## IrAl [Pm-3m], randomly located nitrogen interstitial defects (N_i), 11.8 defects per 100 lattice sites, starting position selected by DFT screening
LDA on PBEsol geometries results
remark: the interstitials may not be on their most stable site; many interstitials left their starting site; not fully relaxed
energy change per interstitial atom on starting instead at the ML-potential-chosen site: -0.03 eV